First-principles data

[HISS] a-In-Mg-O (In:Mg = 5:1) containing an H_i defect, 145-atom sample no. 2, Fermi level at the conduction band minimum, against ½H2 (remark: a learned potential made the glass; not checked against measurements): formation energy at the most stable site (charge +1) = -1.19 eV, formation energy at the most stable site (charge -1, counting only the hydride at -1) = 0.57 eV
[HSE06 (relaxed in HSE06)] interstitial H in amorphous In-Ga-Zn-O with an In:Ga:Zn atomic ratio of 4:2:3, 168-atom sample no. 2, Fermi level at the conduction band minimum, against ½H2 (remark: a learned potential made the glass; not checked against measurements; includes a lasting rearrangement of the glass): formation energy at the most stable site (charge -1, as a hydroxyl beside two trapped electrons) = 0.27 eV